First-principles data

Compound	Space group	Case	Method	Result
Mn6SiGe2	P-62m	-	r2SCAN meta-GGA	electronic DOS in a window of about ±0.2 eV centered on the Fermi energy 0.413 states/eV per atom; spin polarization near the Fermi level -60.19 %; Voigt–Reuss–Hill shear modulus 66.95 GPa; Hill Young's modulus EH 171.2 GPa; elastic stiffness constant C11 230.1 GPa; elastic stiffness constant C12 64.75 GPa
MoP2 (molybdenum phosphide)	Cmc21, #36	uniaxial strain ∥ [100]: -1%	DFT (PBEsol)	electronic DOS in a window of about ±0.2 eV centered on the Fermi energy 0.161 states/eV per atom; strain-induced change in total energy 1.262 meV per atom; applied uniaxial stress (σ > 0 for tension) -2.867 GPa
Ta5ZrCN2	P3m1, #156	-	DFT (PBEsol)	electronic DOS in a window of about ±0.2 eV centered on the Fermi energy 0.373 states/eV per atom; Voigt–Reuss–Hill shear modulus 131.7 GPa; Hill Young's modulus EH 338.5 GPa; elastic stiffness constant C11 459.1 GPa; elastic stiffness constant C12 149.4 GPa; elastic stiffness constant C13 170.7 GPa
Nb-V-Au compound NbVAu2	P4/mmm, #123	-	rSCAN	electronic DOS in a window of about ±0.2 eV centered on the Fermi energy 1.093 states/eV per atom; mean Fermi velocity ⟨vF⟩ 3.565 10⁵ m/s